{"compound": "C4H6N10", "space_group": "P21/c", "method": "r2SCAN+SOC", "valence spin splitting [meV]": 0.00, "valence spin splitting coefficient α [eV Å]": 0.00, "conduction spin splitting [meV]": 0.00, "conduction spin splitting coefficient α [eV Å]": 0.00}
{"compound": "rhombohedral thallium tungsten oxide Tl6WO12", "space_group": "No. 148", "method": "r2SCAN+SOC", "valence spin splitting [meV]": 0.00, "valence spin splitting coefficient α [eV Å]": 0.00, "conduction spin splitting [meV]": 0.00, "conduction spin splitting coefficient α [eV Å]": 0.00}
{"compound": "orthorhombic thallium indium molybdenum oxide TlInMo2O8", "space_group": "No. 62", "method": "r2SCAN+SOC", "valence spin splitting [meV]": 0.00, "valence spin splitting coefficient α [eV Å]": 0.00, "conduction spin splitting [meV]": 0.00, "conduction spin splitting coefficient α [eV Å]": 0.00}
{"compound": "rhombohedral Cs2PbSe2O6", "space_group": "No. 166", "method": "r2SCAN+SOC", "valence spin splitting [meV]": 0.00, "valence spin splitting coefficient α [eV Å]": 0.00, "conduction spin splitting [meV]": 0.00, "conduction spin splitting coefficient α [eV Å]": 0.00}
{"compound": "monoclinic strontium calcium titanium oxide SrCa3Ti4O12", "space_group": "No. 6", "method": "r2SCAN+SOC", "valence spin splitting [meV]": 0.00, "conduction spin splitting [meV]": 0.00, "conduction spin splitting coefficient α [eV Å]": 0.09}
{"compound": "trigonal HgAcIO6", "space_group": "No. 149", "method": "r2SCAN+SOC", "valence spin splitting [meV]": 110, "conduction spin splitting [meV]": 0.00}
{"compound": "monoclinic V2Ba3Li2O7Cl4", "space_group": "No. 12", "method": "r2SCAN+SOC", "valence spin splitting [meV]": 0.00, "valence spin splitting coefficient α [eV Å]": 0.00, "conduction spin splitting [meV]": 0.00, "conduction spin splitting coefficient α [eV Å]": 0.00}
{"compound": "C7H5N4Tl", "space_group": "C2/c", "method": "r2SCAN+SOC", "valence spin splitting [meV]": 0.00, "valence spin splitting coefficient α [eV Å]": 0.00, "conduction spin splitting [meV]": 0.00, "conduction spin splitting coefficient α [eV Å]": 0.00}
{"compound": "orthorhombic zirconium molybdate", "method": "r2SCAN+SOC", "valence spin splitting [meV]": 0.00, "conduction spin splitting [meV]": 0.00}
{"compound": "orthorhombic Ca2GeAs2", "space_group": "No. 36", "method": "r2SCAN+SOC", "valence spin splitting [meV]": 15, "conduction spin splitting [meV]": 0.00}
{"compound": "triclinic C8H9I3O2Te", "space_group": "No. 2", "method": "r2SCAN+SOC", "valence spin splitting [meV]": 0.00, "valence spin splitting coefficient α [eV Å]": 0.00, "conduction spin splitting [meV]": 0.00, "conduction spin splitting coefficient α [eV Å]": 0.00}
{"compound": "Bi3AsS6", "space_group": "Cmc21", "method": "r2SCAN+SOC", "valence spin splitting [meV]": 13, "conduction spin splitting [meV]": 260}